DFT results

transition-state theory on r²SCAN+rVV10 predicts that the etch step (*O)SiF3 + HF(g) + MeOH(g) → *OH + CH3OH(g) + SiF4(g) (HF breaking the last Si-O back bond, with MeOH as the proton's relay; once the site has reacted with 2 HF) on α-cristobalite SiO2(101) with 4.9 single silanols per nm² (1.63 nm² cell) (remark: this method missed its lab check on barriers; the products lie above the transition state; the saddle may be that of another motion) has a log base 10 of the per-second reaction rate constant of the adsorbed species at 25 °C of 1.7, a log base 10 of the per-second reaction rate constant of the adsorbed species at 250 °C of 5.9 and a log base 10 of the per-second reaction rate constant of the adsorbed species at 600 °C of 8.1.

transition-state theory on r²SCAN+rVV10 predicts that the reaction Ge-H* + Si2Cl6 → Ge-Cl* + SiH(SiCl3)Cl2 (ligand's swap with surface hydrogen; SiCl3 = trichlorosilyl) on germanium (100)-(2×1) surface, dimer dangling bonds each saturated by one H (cell cross-section 1.28 nm² parallel to the surface) (remark: not checked against measurements) has a log10[k(300 °C)/s⁻¹], starting from the adsorbed state of 0.8 and a log10[k(400 °C)/s⁻¹], starting from the adsorbed state of 2.6.

transition-state theory on rev-vdW-DF2//r²SCAN+rVV10 predicts that the reaction Si-H* + B(OiPr)3 → Si-B(OiPr)2* + iPrOH (ligand exchange on a hydrogen-ended surface) on Si(100)-2×1 slab with the dangling bond of every dimer atom saturated by one H (calculated in a cell of 1.18 square nanometers) (remark: not checked against measurements) has a base-10 log of the elementary-step rate constant, in s⁻¹, from the adsorbed initial state at 100 °C of -14.1, a base-10 log of the elementary-step rate constant, in s⁻¹, from the adsorbed initial state at 200 °C of -8.4, a base-10 log of the elementary-step rate constant, in s⁻¹, from the adsorbed initial state at 300 °C of -4.7 and a base-10 log of the elementary-step rate constant, in s⁻¹, from the adsorbed initial state at 400 °C of -2.0.

transition-state theory on HSE06-D3(BJ)//r²SCAN+rVV10 gives the reaction N-Zr(NMe2)3* + NH3 + NH3 → N-Zr(NH2)(NMe2)2* + HNMe2 + NH3 (co-reactant's ligand exchange; following N-H* + Zr(NMe2)4 → N-Zr(NMe2)3* + HNMe2; the grafted Zr is bonded to one NH and one NH2 of the surface) on β-Si₃N₄(0001) surface with 6.0 NH₂/nm² and 6.0 NH/nm² (calculated in a cell of 1.50 square nanometers) (remark: r2SCAN+rVV10 missed its lab check on barriers; the products lie above the transition state) a base-10 log of the elementary-step rate constant, in s⁻¹, from the adsorbed initial state at 100 °C of -0.2, a base-10 log of the elementary-step rate constant, in s⁻¹, from the adsorbed initial state at 200 °C of 2.2, a base-10 log of the elementary-step rate constant, in s⁻¹, from the adsorbed initial state at 300 °C of 3.8 and a base-10 log of the elementary-step rate constant, in s⁻¹, from the adsorbed initial state at 400 °C of 4.9.